transition-state theory on rev-vdW-DF2//r2SCAN+rVV10 predicts that the reaction [C5H13O2Si]* + Mo(PhEt)2 → [C5H13O2Si]Mo(PhEt)* + PhEt (Mo(PhEt)2 = bis(ethylbenzene)molybdenum) at a full inhibitor layer of trimethoxy(propyl)silane (bound by Si(nPr)(OMe)3 + H* → SiC5H13O2* + CH4O; 2.8 per nm²), less one molecule per cell, on amorphous SiO$_2$ with 4.1×10¹⁴ OH/cm² (at a gas pressure of 10 Pa, in a 1.45 nm² simulation cell) (remark: not checked against measurements; from a constrained structure, not a true saddle; one patch of a glass that a learned potential made; the constraint may raise the top; the slab has a lower form; with estimated vibrations) has a log10 of the site-normalised net rate (s⁻¹) at 150 °C, parallel reactions not considered of -27.5, a log10 of the site-normalised net rate (s⁻¹) at 250 °C, parallel reactions not considered of -22.6 and a log10 of the site-normalised net rate (s⁻¹) at 350 °C, parallel reactions not considered of -19.3.